DFT results

Si migration along the fcc Al Σ11 (332)[1-10] symmetric tilt GB by r2SCAN meta-GGA (remark: this method missed its lab check) -> segregation energy relative to the most stable site in bulk Al (negative = favourable) -0.31 eV